Computed values

## Ba3Sc2ZrO9 (barium scandium zirconium oxide) in P-3m1
PBEsol results
bulk modulus: 136 GPa

## B11 TiAu, gallium dopant on a titanium site (Ga_Ti), 1 in every 16 substituted
HSE06 results
density of states within about 0.4 eV of the Fermi level: 0.408 states/eV per atom

## KCdAs (potassium cadmium arsenide) in P4/nmm, (100) surface plane, d_slab = 9.0 Å
PBEsol results
ionization energy: 3.21 eV

## CoAl in P213, (001) surface, 6.8 Å film
EAM (force field) results
surface energy: 2.63 J/m²

## RuAl6Si2 (ruthenium aluminum silicide) in P-62m
PET-OMAD-S (machine-learned potential) results
elastic constant C44: 25.79 GPa
Poisson's ratio (Hill average): 0.338
longitudinal speed of sound in a polycrystal: 6.327 km/s
transverse speed of sound in a polycrystal: 3.133 km/s
elastic Debye temperature: 418.3 K

## Rh5Pt3 in P4/mmm, (110) surface, 5.7 Å film
HSE06 results
calculated band gap: 0.00 eV

## Ti-Ag compound Ti2Ag3 in P4/nmm, (110) surface plane, d_slab = 4.7 Å
PBEsol+SOC results
density of states within about 0.2 eV of the Fermi level: 1.097 states/eV per atom
largest spin moment on one atom: 0.838 μB
largest orbital moment on one atom, in size: 0.013 μB

## CdHgZn2TeSe3 in Pm
PET-MAD-S 1.6 (machine-learned potential) results
shear modulus (Hill average): 18.44 GPa
Young's modulus (Hill average): 49.11 GPa
highest zone-centre vibration of the computed cell: 196.0 cm⁻¹
energy of mixing from CdHgZn2Te4 and CdHgZn2Se4 in the Pm structure: 22.83 meV/atom
Poisson's ratio (Hill average): 0.331
longitudinal speed of sound in a polycrystal: 3.451 km/s

## Bi3InSe6 (bismuth indium selenide) in Cmc21, (110) surface plane, d_slab = 8.9 Å
HSE12s results
calculated smallest direct gap: 2.160 eV

## Cd3Zn2SeTe4 in F222, Br substituting for Te (next to 2 Cd and 2 Zn), 1 in 12
PBEsol results
substitution energy: 0.50 eV

## Mg-Sc-Pd compound MgSc3Pd2 in P4/mmm
r2SCAN+D3(BJ)-ATM results
formation energy: -0.63 eV per atom

## Na2UI6 (sodium uranium iodide) in R-3, two-dimensional crystal, 2L
r2SCAN+D3(BJ) results
ionization energy: 6.21 eV